Calculated properties

r2SCAN gives the Ni-Cl pair (Ni on Cu's site and Cl on Cu's site) in Cu [Fm-3m] (supercell, N_sites = 108) a Ni–Cl distance in the lowest-energy configuration found of 2.24 Å.